Simulation summary

Within r²SCAN+rVV10, EuFe2PAs (I4mm) (-0.8% uniaxial strain along [100]) (remark: doubtful) is found to have a density of states within about 0.2 eV of the Fermi energy of 0.835 states/eV per atom and a degree of spin polarisation around EF of 27.59 %.